* ZrMoC (zirconium molybdenum carbide) in No. 157: r2SCAN (remark: doubtful) resistivity from phonons at 300 K (in the basal plane) 106.8 μΩ cm, resistivity from phonons at 300 K (along c) 114.0 μΩ cm, electron-phonon coupling constant λ 0.350, electrons' mean free path at 300 K 3.263 nm
* Ba3Y intermetallic in No. 187: r2SCAN (remark: doubtful) resistivity from phonons at 300 K (in the basal plane) 216.4 μΩ cm, resistivity from phonons at 300 K (along c) 504.6 μΩ cm, electron-phonon coupling constant λ 0.998, electrons' mean free path at 300 K 1.657 nm